First-principles data

Zr6ScGa2C3 (C2/m) / MACE-MPA-0 (machine-learned potential) / E_f -0.63 eV/atom
HfNbSn intermetallic (I4/mmm) / PBEsol / computed energy band gap 0.00 eV
lead zinc selenide Pb5ZnSe6 (C2/m), constrained to the Pb5CdSe6 lattice / HSE06 / computed energy band gap 1.33 eV
Sn2Mg2P3As (C2), +1.5% isotropic strain within the (001) plane / PBEsol / lowest optical phonon frequency at Γ (imaginary shown as negative) 74.17 cm⁻¹
magnesium cadmium zinc selenide MgCd2ZnSe4 (R3m) / PBEsol (remark: doubtful) / ε∞ (isotropic average) 6.978 / mean long-wavelength refractive index 2.642
Zr2TaRh9 intermetallic (P-3m1) / r2SCAN / ρ 11.97 g/cc / avg. NN distance rNN 2.733 angstrom / a-axis lattice constant 5.526 angstrom / c lattice constant 6.765 angstrom / mean Ta–neighbor distance (12 nearest neighbors) 2.742 angstrom / mean Zr–neighbor distance (12 nearest neighbors) 2.773 angstrom
beryllium cadmium mercury telluride BeCd2Hg3Te6 (P3m1) / TASK / direction-averaged hole mass mh (harmonic mean) 0.163 m0
AlGa3P2As2 (Pmm2), external pressure of 1.5 GPa / AM05 / V/N 21.1 A^3/atom
magnesium mercury sulfide MgHg3S4 (C2/m) / HSE06 (remark: without LO-TO splitting) / highest Γ-point phonon frequency 348 cm⁻¹
TiPtPd2 intermetallic (P4/mmm) / mBEEF / V/N 14.5 A^3/atom
Cs2CaCl2I2 (I4/mmm), +3% uniaxial strain along [100] / r2SCAN / c lattice constant 19.08 angstrom / ρ 3.573 g/cc / avg. NN distance rNN 3.131 angstrom / shortest bond length from Cs to its first coordination sphere 3.703 angstrom / largest Cs–ligand distance in the first coordination shell 3.968 angstrom / mean lateral strain ε_lat -0.629 %
Y2O2ClI (P4mm) / HSE06 / computed energy band gap 4.55 eV